First-principles data

HISS run on Mg4Co (space group C2/c), (001) surface, 7.8 Å film finished: DOS within ~0.2 eV of EF = 0.356 states/eV per atom, degree of spin polarisation around EF = 9.14 %, maximum spin magnetic moment on a single atom = 1.870 μB
DFT-r2SCAN run on Ca₂GaAl₂ (space group C2/m), Zn_Ga, 1 in 6 finished: DOS within ~0.4 eV of EF = 0.439 states/eV per atom
DFT-HSE06 run on CaNiCN, (100) surface slab, about 9 Å thick (on the ordered crystal's own axes), with Pb for the outermost Ca (remark: doubtful) finished: DOS within ~0.2 eV of EF = 0.208 states/eV per atom
DFT-HSE06 run on MgZn3S2Te2 (space group Pm), Se substituting for S (next to 1 Mg and 3 Zn), 1 in 8 finished: calculated max. energy gap near EF = 1.643 eV, calculated gap between the highest occupied and lowest unoccupied levels = 1.643 eV
MACE-MPA-0 (machine-learned potential) run on CsCaP (space group P4/nmm), Sc_Ca, 1 in 8 finished: substitution energy E_sub = 0.26 eV
DD-RSH-CAM run on high-pressure clinoenstatite (magnesium metasilicate) (space group C2/c), Pb_Si, 1 in 8 finished: calculated max. energy gap near EF = 6.864 eV, calculated gap between the highest occupied and lowest unoccupied levels = 6.864 eV [observed: undoped MgSiO3 (enstatite, Pbca): band gap = 8.8 eV (300 K, normal-incidence specular reflectance)]
OFR2 run on Y₂ScCu₃ (space group P4/mmm), neutral V_Sc, 24-atom cell, from the pure elements (remark: doubtful: it includes the strain energy of another functional's geometry) finished: energy of formation = 2.59 eV
GW (G₀W₀@PBEsol) run on Sc₂HfSiO₇ (space group Cm), neutral V_O (site 5 of 5), 44-atom cell finished: calculated gap between the highest occupied and lowest unoccupied levels = 3.491 eV
HSEsol run on Mg₂Zn₃SSe₄ (space group R3m), Bi_Mg (site 2 of 2), 1 in 8 finished: calculated max. energy gap near EF = 1.697 eV, calculated gap between the highest occupied and lowest unoccupied levels = 0.000 eV, cell spin magnetic moment = 1 μB, maximum spin magnetic moment on a single atom = 0.287 μB
OFR2 run on Ga₂GeO₅ (space group C2/c) (remark: doubtful: it includes the strain energy of another functional's geometry) finished: E_f = -1.81 eV per atom
DD-r²SCANH run on K4Ta3NbO12 (space group Im-3m), neutral O vacancy (next to 1 Nb and 1 Ta), 40-atom cell finished: calculated max. energy gap near EF = 1.978 eV, calculated gap between the highest occupied and lowest unoccupied levels = 0.000 eV, cell spin magnetic moment = 2 μB, maximum spin magnetic moment on a single atom = 0.276 μB
MACE-MPA-0 (machine-learned potential) run on paratellurite (tellurium dioxide), (100)-oriented surface, 7.3 Å film finished: surface energy γ = 0.36 J m⁻²